Calculated properties

Q: What does DD-PBE0 on HSE06 geometries give for interstitial Pt in alpha-Al2O3 (charge +1, spin 1/2, about C1 symmetry, nucleus: Al with 6 O at 1.84 to 2.01 Å, 4.0 Å from the atom with the most spin)?
A: The ²⁷Al quadrupolar coupling constant is 2.42 MHz and the Voronoi spin population of the atom is 0.005 electrons.